RPBE run on Ag_Sc at the Σ5 (210)[001] STGB in L1₂ Al3Sc, area per solute atom of 1.12 nm² (remark: not checked against measurements) finished: ΔW_sep per solute atom (Rice-Wang), solute at the most stable site of either fracture surface, negative for embrittlement = -0.30 eV
r2SCAN run on interstitial H at the (110) twin boundary in MnP-type NiSi, one solute atom per 0.68 nm² (remark: not checked against measurements; the fracture surfaces are metastable) finished: Δ(2γ_int) per solute atom in the Rice-Wang model, solute in the as-cleaved position (negative = embrittling) = -1.34 eV, change in the Griffith work of interfacial separation due to the solute (solute left at the site where cleavage finds it) = -0.32 J/m^2, free surface segregation energy of an interstitial solute relative to bulk NiSi, solute left in place on cleaving (< 0 when bound) = -1.40 eV
RPBE run on nickel at the coincidence interface joining Ru(0001) to β-Si3N4(0001), one impurity atom per 1.58 nm², near-coincidence match of 25:3 surface cells, in-plane rotation 30°, misfit accommodated by straining Si3N4 2.6% and 2.6% (remark: the same calculation in r2SCAN missed its lab check; an idealized interface, with no sites tried inside the Si3N4) finished: Δ(2γ_int) per solute atom in the Rice-Wang model, solute on the Ru fracture surface (negative = embrittling) = 0.29 eV
PBEsol run on interstitial O at the coincidence interface of B20 CoSi(001) with Ta-terminated WC-type TaN(0001), one impurity atom per 1.54 nm², near-coincidence match of 8:21 surface cells, in-plane rotation 0°, misfit accommodated by straining TaN -0.5% and -1.5% (remark: the same calculation in r2SCAN missed its lab check; an idealized interface, with no sites tried inside the TaN; the interface was relaxed in a higher electronic state; the conductor would break within itself first) finished: Rice-Wang ΔW_sep per solute, solute retained on the cleaved CoSi surface (< 0 embrittling) = -0.22 eV
r2SCAN run on Mg substituting for Al at the Σ5 (310)[001] symmetric tilt grain boundary in CsCl-type RuAl, one solute atom per 0.84 nm² (remark: not checked against measurements) finished: ΔW_sep per solute atom (Rice-Wang), solute at the most stable site of either fracture surface, negative for embrittlement = -0.43 eV, change in ideal work of separation per area, solute in its most stable free-surface site on either side = -0.08 J/m^2, E(solute at its most stable site on either fracture surface) − E(solute substituted in bulk RuAl) = -1.49 eV
PBEsol run on Ti at the coincidence interface of Cu(111) with Ru(0001), one solute atom per 0.72 nm², matched at 13:12 surface cells, rotated by 16.1°, Ru strained by -2.7% and -2.7% (remark: the same calculation in r2SCAN missed its lab check; an idealized interface, with no sites tried inside the Ru; the conductor would break within itself first) finished: Δ(2γ_int) per solute atom in the Rice-Wang model, solute on the Cu fracture surface (negative = embrittling) = 0.77 eV
PBEsol run on Ti at the coincidence interface of Ru(0001) with Ti-terminated TiN(111), one impurity atom per 1.01 nm², near-coincidence match of 16:13 surface cells, in-plane rotation 13.9°, misfit accommodated by straining TiN 0.3% and 0.3% (remark: the same calculation in r2SCAN missed its lab check; an idealized interface, with no sites tried inside the TiN; the conductor would break within itself first) finished: Δ(2γ_int) per solute atom in the Rice-Wang model, solute on the Ru fracture surface (negative = embrittling) = -0.33 eV
r2SCAN run on C segregated at the Σ9 (221)[1-10] symmetric tilt grain boundary in bcc Mo, area per solute atom of 0.89 nm² (remark: only its sign was checked against measurements) finished: ΔW_sep per solute atom (Rice-Wang), solute at the most stable site of either fracture surface, negative for embrittlement = 0.54 eV, change in ideal work of separation per area, solute in its most stable free-surface site on either side = 0.10 J/m^2